According to rev-vdW-DF2//r2SCAN+rVV10, Cl-covered Ir(111) at a coverage of 15.7 Cl atoms/nm², starting from the clean surface (0.76 nm² cell) (remark: a rebuilt layer, which a real surface needn't reach; r2SCAN+rVV10 missed its lab check on level shifts) has a WF of 7.12 eV and a work function shift with respect to the unmodified surface of 1.36 eV.
At the RPBE on rescaled r2SCAN geometries level, a freestanding 0.94-nm-thick (110)-oriented thin film of rhodium metal (space group Fm-3m, no. 225) (7 atomic layers) (remark: this method missed its lab check on elements' work functions) shows a work function Φ of 4.58 eV.
At the PBEsol on rescaled r2SCAN geometries level, a freestanding [110]-oriented nanowire, 1.33 nm in diameter, of gold (space group Fm-3m, no. 225) (23 atoms per repeat) (remark: this method missed its lab check on elements' work functions) shows a work function Φ of 5.21 eV.
According to RPBE//r2SCAN+rVV10, Cl-covered Al(111) at a coverage of 14.5 Cl atoms/nm², starting from the clean surface (0.83 nm² cell) (remark: a rebuilt layer, which a real surface needn't reach; r2SCAN+rVV10 missed its lab check on level shifts) has a WF of 5.59 eV and a work function shift with respect to the unmodified surface of 1.57 eV.
At the r2SCAN+rVV10 level, pseudomorphic Pd on Hf(0001) (1 monolayer) (remark: the slab's magnetism may be an artefact) shows a WF of 4.08 eV, a minimum first-layer–substrate Hf distance of 2.69 Å, an abs(m_s) per atom in the topmost layer, Hirshfeld partitioning of 0.00 μB and a surface d-band center vs. E_F, top layer of -2.57 eV.
At the rev-vdW-DF2 level, an adlayer of atomic Al on Al/Ru-terminated RuAl(110) (1.01 nm² cell) (remark: at best metastable in rev-vdW-DF2) shows a work function at an adsorbate density of 13.8 nm⁻² of 4.53 eV.
According to rev-vdW-DF2, an adlayer of CH3C on W(110) (1.14 nm² cell) (remark: the surface itself rearranges; a forced packing, past saturation) has a work function at an adsorbate density of 14.1 nm⁻² of 3.58 eV and a mean atoms-in-molecules (Bader) net charge per adsorbate at 14.1 per square nanometre of -0.82 e.
According to rev-vdW-DF2, an adlayer of dmbd on Ru(0001) (1.02 nm² cell, dmbd: 2,3-dimethylbutadiene) (remark: a forced packing, past saturation) has a work function at an adsorbate density of 3.9 nm⁻² of 3.21 eV and a mean atoms-in-molecules (Bader) net charge per adsorbate at 3.9 per square nanometre of -0.51 e.
At the r2SCAN+rVV10 level, an inhibitor layer of ethanol (bound by EtOH → C2H5O* + H*) on clean TiSi2(001) with the C54 structure (1.57 nm² cell, 0.6 molecules per nm²) (remark: the slab has a lower form) shows an electron work function of 3.68 eV.
At the rev-vdW-DF2//r2SCAN+rVV10 level, initially bare Cu(111), after adsorbing 9.1 Br per nm² (0.66 nm² cell) (remark: a rebuilt layer, which a real surface needn't reach; r2SCAN+rVV10 missed its lab check on level shifts) shows a WF of 6.42 eV and a work function shift with respect to the unmodified surface of 1.37 eV.
At the rev-vdW-DF2 level, a C5H4C2H5 adsorbate layer on the cobalt (0001) surface (0.85 nm² cell) shows a work function at an adsorbate density of 4.7 nm⁻² of 3.81 eV and a mean atoms-in-molecules (Bader) net charge per adsorbate at 4.7 per square nanometre of -0.47 e.
According to rev-vdW-DF2, NO-covered Ni/Si-terminated NiSi(010) (b < a < c setting) (1.16 nm² cell) (remark: at best metastable in rev-vdW-DF2) has a work function at an adsorbate density of 13.9 nm⁻² of 6.17 eV and a mean atoms-in-molecules (Bader) net charge per adsorbate at 13.9 per square nanometre of -0.78 e.
At the rev-vdW-DF2 level, an adlayer of atomic O on N/Ti-terminated TiN(100) (1.07 nm² cell) (remark: may be far too high, as forms that rebuild the surface were set aside) shows a work function at an adsorbate density of 7.5 nm⁻² of 8.42 eV and a mean atoms-in-molecules (Bader) net charge per adsorbate at 7.5 per square nanometre of -0.75 e.
According to r2SCAN+rVV10, pseudomorphic Ni on Al(110) (3 monolayers) (remark: two layers have merged into one denser, buckled layer; includes a change of the substrate itself; a form with a torn or sheared substrate is lower) has a WF of 4.61 eV, a minimum first-layer–substrate Al distance of 2.31 Å, an abs(m_s) per atom in the topmost layer, Hirshfeld partitioning of 0.98 μB and a surface d-band center vs. E_F, top layer of -1.86 eV.
According to rev-vdW-DF2, C2H5 on Mo(110) (1.12 nm² cell) has a work function at an adsorbate density of 6.2 nm⁻² of 3.20 eV, a mean atoms-in-molecules (Bader) net charge per adsorbate at 6.2 per square nanometre of -0.51 e, a work function at an adsorbate density of 8.0 nm⁻² of 3.19 eV, a mean atoms-in-molecules (Bader) net charge per adsorbate at 8.0 per square nanometre of -0.49 e, a work function at an adsorbate density of 8.9 nm⁻² of 3.30 eV and a mean atoms-in-molecules (Bader) net charge per adsorbate at 8.9 per square nanometre of -0.47 e.
According to r2SCAN+rVV10, a full inhibitor layer of butanethiol (bound by BuSH + OH* → C4H9S* + H2O) on non-crystalline RuO2 skin on Ru(0001) carrying 3.8 OH groups per nm² (native oxide of ruthenium, modelled) (1.57 nm² cell, 3.8 molecules per nm²) (remark: its electronic state is in doubt; one patch of a glass that a learned potential made; sensitive to the site) has an electron work function of 4.12 eV.
At the rev-vdW-DF2 level, an adlayer of NH on Si-terminated Mo5Si3(110) (1.01 nm² cell) (remark: the surface itself rearranges; at best metastable in rev-vdW-DF2) shows a work function at an adsorbate density of 19.9 nm⁻² of 3.72 eV and a mean atoms-in-molecules (Bader) net charge per adsorbate at 19.9 per square nanometre of -1.32 e.
At the rev-vdW-DF2 level, CHC/Mo3Si(110) adlayer system with Si termination (1.35 nm² cell) (remark: the surface itself rearranges; at best metastable in rev-vdW-DF2; a forced packing, past saturation) shows a work function at an adsorbate density of 12.6 nm⁻² of 3.51 eV, a mean atoms-in-molecules (Bader) net charge per adsorbate at 12.6 per square nanometre of -1.50 e, a work function at an adsorbate density of 13.3 nm⁻² of 3.23 eV and a mean atoms-in-molecules (Bader) net charge per adsorbate at 13.3 per square nanometre of -0.97 e.
According to rev-vdW-DF2, CN overlayer on tetragonal MoSi2(112) with Si termination (1.24 nm² cell) (remark: the surface itself rearranges; at best metastable in rev-vdW-DF2; lies above a mixture of thinner and denser layers in rev-vdW-DF2) has a work function at an adsorbate density of 6.5 nm⁻² of 8.15 eV and a mean atoms-in-molecules (Bader) net charge per adsorbate at 6.5 per square nanometre of -0.83 e.
According to r2SCAN+rVV10, Pd grown pseudomorphically on the clean TiC(100) surface (3 monolayers) has a WF of 4.83 eV, a minimum first-layer–substrate C distance of 2.00 Å, a QTAIM (Bader) charge per atom of the first layer of -0.12 e, an abs(m_s) per atom in the topmost layer, Hirshfeld partitioning of 0.27 μB and a surface d-band center vs. E_F, top layer of -1.59 eV.
According to RPBE//r2SCAN+rVV10, initially bare cubic TaN(100), after adsorbing 10.4 F per nm² (0.77 nm² cell) (remark: r2SCAN+rVV10's magnetism here may be an artefact; the slab may be too thin; the starting surface has a lower form) has a WF of 6.73 eV and a work function shift with respect to the unmodified surface of 3.79 eV.
According to PBEsol on rescaled r2SCAN geometries, a freestanding 1.23-nm-thick (111)-oriented thin film of cobalt disilicide (space group Fm-3m, no. 225) (12 atomic layers, both faces Si-terminated and cut 0.77 Å above the next Co layer, with 8.2 Cl atoms/nm² adsorbed in an ordered layer on the top face) (remark: this method missed its lab check on elements' work functions) has a (Φ_top + Φ_bottom)/2 of 5.39 eV.
At the PBEsol on rescaled r2SCAN geometries level, a freestanding [100]-oriented nanowire, 1.06 nm in diameter, of tungsten disilicide (space group I4/mmm, no. 139) (21 atoms per repeat, as W7Si14) (remark: this method missed its lab check on elements' work functions) shows a work function Φ of 4.81 eV.
At the r2SCAN+rVV10 level, pseudomorphic Nb on bare MgO(100) (2 monolayers) shows a WF of 4.28 eV, a minimum first-layer–substrate O distance of 2.39 Å, a QTAIM (Bader) charge per atom of the first layer of 0.04 e, an abs(m_s) per atom in the topmost layer, Hirshfeld partitioning of 0.00 μB and a surface d-band center vs. E_F, top layer of 0.69 eV.